Calculated properties

DFT-PBE run on Ga3AlO6 (space group R3) finished: volume = 9.8 Å^3/atom
r2SCAN+SOC run on trigonal Zn6SeS2Te3 (space group #157) finished: volume = 24.5 Å^3/atom